Within rev-vdW-DF2, the reaction AlCpI* → AlI* + (Cp)* on Al-terminated Al3Ta(110) (remark: this method missed its lab check) is found to have an activation barrier from the adsorbed reactant of 0.67 eV. Within optB88-vdW//rev-vdW-DF2, the reaction cyclo[C(CH3)N(CH3)SiN(CH3)]* → SiN(C(CH3)(NCH3))(CH3)* on Ir(111) (remark: the same calculation in rev-vdW-DF2 missed its lab check) is found to have an activation barrier from the adsorbed reactant of 0.58 eV. Within rev-vdW-DF2, the reaction Al(acac)(CH3)2* → Al(CH3)2* + acac* on Al-terminated θ-CuAl2(001) (acac: acetylacetonate) (remark: this method missed its lab check) is found to have an activation barrier from the adsorbed reactant of 0.89 eV and an energy of the transition state relative to the gas-phase reactant of -1.06 eV. CCCC* dissociation to 2 C2* on Mo(110) was studied in rev-vdW-DF2 (remark: this method missed its lab check), where its activation barrier from the adsorbed reactant equals 0.56 eV. the reaction CN* → C* + N* on Rh(111) precovered with 5.0 CH3C per nm² (1.01 nm² cell) was studied in rev-vdW-DF2 (remark: this method missed its lab check on clean surfaces' barriers; the barrier may be too low, as DFT didn't follow the whole path), where its activation barrier from the adsorbed reactant equals 1.94 eV, its reverse activation barrier from the separately adsorbed products equals 1.91 eV and its energy of the transition state less that on the clean surface, both relative to the gas equals 0.36 eV. surface decomposition of CH$_2$OH* to HCHO* + H* on the Si termination of tetragonal-phase MoSi$_2$(112) was studied in optB88-vdW//rev-vdW-DF2 (remark: the same calculation in rev-vdW-DF2 missed its lab check), where its activation barrier from the adsorbed reactant equals 1.02 eV. Within RPBE//rev-vdW-DF2, the reaction cyclo[C(CH2CH3)(Si)CHCHCHCH]* → (EtCp)* + Si* on Ni/Si-terminated NiSi(010) (axes b < a < c) is found to have an activation barrier from the adsorbed reactant of 0.44 eV. *CHCHCHO → *CHCHCO + *H over Cu(111) was studied in RPBE//rev-vdW-DF2, where its activation barrier from the adsorbed reactant equals 0.96 eV. MoO$_2$Cl$_2$* → MoO$_2$Cl* + Cl* on the Si-terminated Mo$_3$Si(110) surface was studied in optB88-vdW//rev-vdW-DF2 (remark: the same calculation in rev-vdW-DF2 missed its lab check; it probably has a faster way to split), where its activation barrier from the adsorbed reactant equals 0.32 eV and its energy of the transition state relative to the gas-phase reactant equals -2.64 eV. the elementary step CH$_3$CH(CH)CH$_3$* → CH$_3$CH(C)CH$_3$* + H* at the Al/Ni-terminated (110) surface of NiAl was studied in r²SCAN+rVV10//rev-vdW-DF2 (remark: the same calculation in rev-vdW-DF2 missed its lab check), where its activation barrier from the adsorbed reactant equals 0.30 eV. Within optB88-vdW//rev-vdW-DF2, the elementary step CHNH* → CNH* + H* at the Al/Ir-terminated (110) surface of IrAl (remark: the same calculation in rev-vdW-DF2 missed its lab check) is found to have an activation barrier from the adsorbed reactant of 1.17 eV. Within RPBE//rev-vdW-DF2, the elementary step CH$_2$CNHCH* → CH$_2$CNHC* + H* at the Co/Si-terminated (100) surface of CoSi is found to have an activation barrier from the adsorbed reactant of 1.07 eV. Within rev-vdW-DF2, the reaction CoH(tmeda)Cl* → Co(tmeda)Cl* + H* on Al/Co-terminated CoAl(110) (tmeda: tetramethylethylenediamine) (remark: this method missed its lab check; the program warned about an electronic state) is found to have an activation barrier from the adsorbed reactant of 0.30 eV. the reaction Mo(NH3)Br2* → Mo(NH3)Br* + Br* on Mo/N-terminated β-Mo2N(001) was studied in optB88-vdW//rev-vdW-DF2 (remark: the same calculation in rev-vdW-DF2 missed its lab check), where its activation barrier from the adsorbed reactant equals 0.58 eV. Within r²SCAN+rVV10//rev-vdW-DF2, the reaction Ta((CH3)3CNH)(NH3)* → Ta((CH3)3CNH)(NH2)* + H* on N-terminated ε-TaN(10-11) (remark: the same calculation in rev-vdW-DF2 missed its lab check; the barrier may be too low, as DFT didn't follow the whole path) is found to have an activation barrier from the adsorbed reactant of 0.52 eV. Within rev-vdW-DF2, the reaction Ru(EtCp)(dmpd)* → Ru(EtCp)* + dmpd* on Ru(0001) precovered with 0.6 (EtCp) per nm² (1.59 nm² cell, dmpd: 2,4-dimethylpentadienyl) (remark: this method missed its lab check on clean surfaces' barriers; only an estimate, as no saddle converged) is found to have an activation barrier from the adsorbed reactant of 0.87 eV. SiF$_2$N(CH$_3$)$_2$* → N(CH$_3$)$_2$* + SiF$_2$* on TiSi$_2$(021) (C49, Si-term., a < c < b) was studied in r²SCAN+rVV10//rev-vdW-DF2 (remark: the same calculation in rev-vdW-DF2 missed its lab check), where its activation barrier from the adsorbed reactant equals 0.76 eV. Within optB88-vdW//rev-vdW-DF2, (CH3)2NNH2(a) → N(CH3)2(a) + NH2(a), TiN(100), N/Ti termination (remark: the same calculation in rev-vdW-DF2 missed its lab check) is found to have an activation barrier from the adsorbed reactant of 0.35 eV and an energy of the transition state relative to the gas-phase reactant of -0.91 eV. Within RPBE//rev-vdW-DF2, the reaction Sc(cyclo[C(CH2)CHCHCHCH])(MeCp)* → Sc(MeCp)* + cyclo[C(CH2)CHCHCHCH]* on Al/Sc-terminated Al3Sc(111) (remark: DFT didn't follow the whole path) is found to have an activation barrier from the adsorbed reactant of 0.68 eV. Within RPBE//rev-vdW-DF2, the reaction Ti(C2H5)(CH3)Cl2* → Ti(CH3)Cl2* + C2H5* on Al-terminated γ-TiAl(110) (remark: may include the slab's own magnetism) is found to have an activation barrier from the adsorbed reactant of 0.59 eV. the reaction Al(N(CH3)2)2Cl* → Al(N(CH3)2)2* + Cl* on Al-terminated Al3Ti(110) was studied in r²SCAN+rVV10//rev-vdW-DF2 (remark: the same calculation in rev-vdW-DF2 missed its lab check), where its activation barrier from the adsorbed reactant equals 0.48 eV and its energy of the transition state relative to the gas-phase reactant equals -2.52 eV. Within r²SCAN+rVV10//rev-vdW-DF2, the reaction SiHCl(a) → SiH(a) + Cl(a) on PtSi(011), Si termination, b < a < c axis convention (remark: the same calculation in rev-vdW-DF2 missed its lab check) is found to have an activation barrier from the adsorbed reactant of 0.42 eV. Within optB88-vdW//rev-vdW-DF2, the reaction chain-C6* → CCCC* + C2* on Ni-terminated δ-Ni2Si(100) (axes b < a < c) (chain-C6: a chain of bare carbon atoms) (remark: the same calculation in rev-vdW-DF2 missed its lab check) is found to have an activation barrier from the adsorbed reactant of 1.60 eV. Within r²SCAN+rVV10//rev-vdW-DF2, the reaction CH3NHCH* → CH3NHC* + H* on Si-terminated MnP-type RhSi(011) (axes b < a < c) (remark: the same calculation in rev-vdW-DF2 missed its lab check) is found to have an activation barrier from the adsorbed reactant of 1.51 eV.